binary-encounter-Bethe (BEB) theory on G0W0 levels//ωB97X-D3(BJ) run on gaseous SiHFBrI, name: bromofluoroiodosilane (remark: not checked against measurements) finished: total electron-impact ionization cross section at 12 eV = 0.652 Å², total electron-impact ionization cross section at 15 eV = 2.69 Å², total electron-impact ionization cross section at 20 eV = 5.86 Å², total electron-impact ionization cross section at 30 eV = 10.0 Å², total electron-impact ionization cross section at 50 eV = 12.9 Å², total electron-impact ionization cross section at 70 eV = 13.2 Å²
r2SCAN-D4//ωB97X-D3(BJ) run on gas-phase dissociative ionization e⁻ + AlMe2(SMe) → AlMe2 + SMe⁺ (rearranged) + 2 e⁻ (remark: not checked against measurements) finished: thermochemical threshold energy at 0 K = 11.77 eV
HSE06 on r2SCAN geometries run on a-In-Ga-O (cation ratio In:Ga = 2:1), O atom (bonded to 3 In and 1 Ga; 3.94 Å from the defect) at an O vacancy with one H 2.6 Å away (charge -1; as H on metal; the missing O was bonded to 2 In and 1 Ga; the metals nearest to the vacant site are In at 1.4 Å, In at 1.9 Å, Ga at 2.2 Å, In at 3.4 Å and In at 3.4 Å) (remark: such values missed their lab check; a learned potential made the glass; metals trap two of the electrons, and in HSE06 such forms are almost never as stable as charge +1) finished: quadrupole coupling C_Q of ¹⁷O = -2.06 MHz
r2SCAN on HSE06 geometries run on HfZrO4 in Pc, Sr on Hf's site next to interstitial H, polar orthorhombic phase, Hf and Zr in alternate (001) planes, charge 0, spin 1/2, about C1 symmetry, nucleus: Zr with 7 O at 2.02 to 2.31 Å, 2.1 Å from the atom with the most spin (remark: this charge is never the stable one; the isotropic part lacks core polarization; in a test radical the isotropic part was over 25% off the all-electron value) finished: axial ⁹¹Zr hyperfine coupling b (A∥ = a + 2b) = 0.76 MHz
r2SCAN+rVV10 run on single Zn adatom on diamond(111):H with every top C atom bearing one H finished: distance to the nearest H atom (at the easiest hop's saddle) = 2.91 Å, height above the clean surface's outermost atom (at the easiest hop's saddle) = 2.60 Å, Bader charge (at the easiest hop's saddle) = 0.01 e, magnitude of its Hirshfeld spin moment (at the easiest hop's saddle) = 0.00 μB
rev-vdW-DF2 run on adsorbate-free θ-phase TaN(0001) with Ta as the top layer, ordered monolayer of the phosphonic acid C10H6F17O3P (R-PO(OH)2 → RPO3H* + ½ H2, R = 1H,1H,2H,2H-perfluorodecyl), 3.36 molecules per nm², 1 per cell (remark: a packing that reacted further is lower, so the layer may not last) finished: number of gauche bonds in the tails = 1 per cell, mean number of bonds to the surface = 3 per molecule, mean bond length from the molecule's O to the surface's Ta = 2.24 Å
r2SCAN+rVV10 with HSE06 band edges + a hydrogenic model with r2SCAN's band mass run on wurtzite cadmium monosulfide, interstitial Ag (Ag_i), in the growth that favours it most, with chemical potentials relative to the elements of 0 eV for Ag (remark: a lower state may be missing; not checked against measurements) finished: formation energy with Fermi level at valence band top (charge 0) = 1.84 eV
RPBE + transition-state theory with a kT/h prefactor run on In dangling bond (back-bonded to two P and one O) near the Al2O3/In-terminated InP(001) interface, 0.4 Å into the InP from interface 2, the lower cation-terminated (001) face of InP against Al2O3, total charge 0, reaction: In-H + H′2 → In-H′ + HH′ (remark: one path at one site in one model; the products have a lower arrangement; not checked against measurements) finished: log10 of the zero-point-corrected reverse rate per second (at 125 °C) = 8.7, log10 of the zero-point-corrected reverse rate per second (at 400 °C) = 10.7
HSE06 at r2SCAN's lattice run on wurtzite gallium mononitride in #186, B dopant on a Ga site adjacent to a Mn dopant on a Ga site (B_Ga–Mn_Ga), charge 0, C1 symmetry, local vibrational mode: the 2nd highest of 9 (remark: may lie within the host's longitudinal optical band) finished: harmonic wavenumber = 770 cm-1
HISS run on C vacancy with added 3 H near the interface of nitrided SiO2 on the polar faces of 4H-SiC, 3.8 Å into the 4H-SiC from interface 1, the Si face, (0001), of 4H-SiC against nitrided SiO2 (remark: one site in one model; not checked against measurements) finished: binding energy (positive if bound) relative to 3 free H atoms (Fermi level at the CBM of 4H-SiC) = 6.47 eV
HSE06 run on monoclinic hafnium(IV) oxide in #14, Ca dopant on a Hf site adjacent to a N dopant on an O site (Ca_Hf–N_O), charge 0, spin 1/2, on the O site with 3 Hf at a mean 2.08 Å, about C1 symmetry, nucleus: O with 1 N at 1.37 Å, 2 Hf at 2.15 to 2.16 Å and 1 Ca at 2.37 Å, 1.37 Å from the atom with the most spin finished: isotropic ¹⁷O hyperfine coupling a = -18.2 MHz, axial ¹⁷O hyperfine coupling b (A∥ = a + 2b) = -31.9 MHz, quadrupole coupling eQVzz/h of ¹⁷O = -10.0 MHz, field-gradient asymmetry η = 0.18, net spin on the atom (in its Voronoi cell) = 0.177 electrons, net s spin on the atom (in its PAW sphere) = 0.003 electrons
G0W0@ωB97X-D3(BJ)//ωB97X-D3(BJ) run on gaseous AlMe3(C2H4), name: (ethylene)trimethylaluminium (remark: not checked against measurements) finished: binding energy of occupied level 8 (counted from the highest, with levels of like energy grouped) = 15.7 eV, binding energy of occupied level 9 (counted from the highest, with levels of like energy grouped) = 17.1 eV, binding energy of occupied level 10 (counted from the highest, with levels of like energy grouped) = 20.4 eV, binding energy of occupied level 11 (counted from the highest, with levels of like energy grouped) = 21.4 eV, binding energy of occupied level 12 (counted from the highest, with levels of like energy grouped) = 25.5 eV
DD-r2SCAN run on h-boron nitride in #194, B-on-N antisite (B_N), net spin 0 μB at charge 0 and 1 μB at charge -1 finished: transition level above valence band (0/-1) = 3.94 eV, transition level below conduction band (0/-1) = 2.80 eV
transition-state theory on HSE06//r2SCAN+rVV10 with r2SCAN+rVV10's prefactor run on a single Al adatom on bare anatase TiO2(101) (remark: the same calculation in r2SCAN+rVV10 missed its lab check on barriers; the adatom is metastable, as it's lower once it enters or rearranges the surface; it lies within the top layers, so is no ordinary adatom; the program warned about an electronic state) finished: rate per path of hopping in the easiest direction (25 °C) = 0.027 s⁻¹, rate per path of hopping in the easiest direction (100 °C) = 34 s⁻¹, rate per path of hopping in the easiest direction (250 °C) = 120000 s⁻¹, rate per path of hopping in the easiest direction (400 °C) = 1.2e+07 s⁻¹
rev-vdW-DF2 run on bare Ag(111), ordered monolayer of the phosphonic acid C7H9O3P (R-PO(OH)2 → RPO3H* + ½ H2, R = benzyl), 4.63 molecules per nm², 2 per cell (remark: this kind of calculation missed its lab check; such changes were mostly too negative) finished: change in work function on coating = -0.09 eV
r²SCAN run on a-Ga-Zn-O (cation ratio Ga:Zn = 2:1), Ga atom (bonded to 4 O; 2.90 Å from the defect) at interstitial H (charge +1; as a hydroxyl; nearest metals Ga at 2.4 Å, Ga at 2.4 Å, Ga at 2.6 Å, Ga at 2.9 Å and Ga at 2.9 Å) (remark: not checked against measurements; a learned potential made the glass; includes a lasting rearrangement of the glass; without the cell's charged background, about 0.2 eV higher per unit of positive charge; with the core hole its sign may differ) finished: initial-state Ga 1s binding-energy shift (relative to its element's mean in the defect-free film) = -0.20 eV, initial-state Ga 1s binding-energy shift (relative to the same atom without the defect) = 0.02 eV
HISS run on interstitial hydrogen near the SiO2/Si(001) heterointerface, 0.4 Å into the amorphous SiO2 from interface 1, bonded to 1 O at charge +1, bonded to 1 Si at charge -1 (remark: one site in one model; a metastable level in HSE06; its rebonding leaves an atom further out short of a bond; the same calculation in HSE06 missed its lab check) finished: transition level above valence band of Si (+1/0) = 1.11 eV, transition level above valence band of Si (0/-1) = 1.02 eV
RPBE-D3//r2SCAN+rVV10 run on SiH(NMe2)3 adsorbed on fluorinated bixbyite Y2O3(111), with 3.1 bridging F per nm², coverage 0.52 per nm², intact (remark: not checked against measurements) finished: adsorption energy (negative if bound) = -0.96 eV
r²SCAN run on a-Ga-Zn-O (cation ratio Ga:Zn = 1:2), O atom (neighbours Ga at 1.85 Å (which has 4 O), Zn at 1.94 Å (4 O), Zn at 1.94 Å (4 O), Zn at 2.32 Å (3 O); 2.58 Å from the defect) at an O vacancy holding one H (charge -1; as H on metal; the missing O was bonded to 1 Ga and 2 Zn; nearest metals Zn at 1.5 Å, Ga at 1.6 Å, Zn at 1.9 Å, Ga at 3.2 Å and Zn at 3.2 Å) (remark: such values missed their lab check; a learned potential made the glass; metals trap two of the electrons, and in HSE06 such forms are almost never as stable as charge +1) finished: quadrupole coupling C_Q of ¹⁷O = 3.71 MHz, field-gradient asymmetry η = 0.56
HSE06 run on O vacancy with 2 added F atoms near the amorphous HfO2/amorphous SiO2 interface, 5.5 Å into the amorphous SiO2 from interface 1 (remark: one site in one model; not checked against measurements) finished: binding energy (positive if bound) relative to 2 separate atoms of interstitial F 4.8 Å into the amorphous SiO2 (Fermi level at the VBM of amorphous HfO2) = 7.68 eV, binding energy (positive if bound) relative to 2 separate atoms of interstitial F 4.8 Å into the amorphous SiO2 (Fermi level at mid-gap of amorphous HfO2) = 4.91 eV, binding energy (positive if bound) relative to 2 separate atoms of interstitial F 4.8 Å into the amorphous SiO2 (Fermi level at the CBM of amorphous HfO2) = -0.64 eV
transition-state theory on r2SCAN+rVV10 run on bare Al(111), reaction F* + SiF3* → SiF4 (ligand's removal by a reducing agent's fragment; following SiF4 → SiF3* + F*; the grafted Si is bonded to one Al of the surface), 1.10 nm² cell (remark: not checked against measurements; the reference surface isn't in its lowest form) finished: log10 of the rate constant of crossing the barrier in s⁻¹ (100 °C) = 6.9, log10 of the rate constant of crossing the barrier in s⁻¹ (200 °C) = 7.9, log10 of the rate constant of crossing the barrier in s⁻¹ (300 °C) = 8.6, log10 of the rate constant of crossing the barrier in s⁻¹ (400 °C) = 9.1
r²SCAN run on TiTaN2 in #141, neutral Ta-site vacancy (V_Ta), reconstructed, with one Ti atom moved from its own site to a site of Ta, removed Ta referred to the pure element (remark: not checked against measurements; the real crystal is probably full of vacancies, unlike this ideal one) finished: formation energy = -0.79 eV
r2SCAN+rVV10 on r2SCAN geometries run on interstitial Mg in amorphous Na2Si2O5, charge +2, Fermi level at mid-gap, mean over cells' lowest sites (remark: not checked against measurements; a learned potential made the glass) finished: solution energy (against bulk Mg) = -3.01 eV, solution energy (against a free Mg atom) = -4.82 eV
r²SCAN run on a-In-Zn-O (cation ratio In:Zn = 5:1), O atom (bonded to 3 In and 1 Zn; 3.27 Å from the defect) at an O vacancy with one H 2.1 Å away (charge -1; as H on metal; the missing O was bonded to 3 In; the metals nearest to the vacant site are In at 1.7 Å, In at 1.8 Å, In at 2.2 Å, In at 3.6 Å and In at 3.9 Å) (remark: such values missed their lab check; a learned potential made the glass; the structure isn't a minimum in HSE06; metals trap two of the electrons, and in HSE06 such forms are almost never as stable as charge +1) finished: quadrupole coupling C_Q of ¹⁷O = 1.97 MHz, field-gradient asymmetry η = 0.75